First-principles data

AuSn2Sb3 (Cm), Imm2-type ordering by OFR2 (remark: doubtful: it includes the strain energy of another functional's geometry) -> energy relative to the ordered Cc structure 2.554 meV/atom
Cu2SiSe3 (Cm), Imm2-type ordering by PET-OMat-S (machine-learned potential) -> energy relative to the ordered Cc structure 2.157 meV/atom
CdGePAs (Pc) by HSE06 -> energy relative to the ordered Cc structure 1.575 meV/atom
Mg3S2Se (Imm2) by r2SCAN -> energy relative to the ordered Cc structure 0.215 meV/atom
CuInSeS (Cc), ordered P1 structure with 67% unlike-atom pairs by PBEsol -> energy relative to the ordered Cc structure -0.006 meV/atom
HgZnSeTe (P1), ordered P1 structure with 58% unlike-atom pairs by AM05 (remark: doubtful: it includes the strain energy of another functional's geometry) -> energy relative to the ordered Cc structure 6.996 meV/atom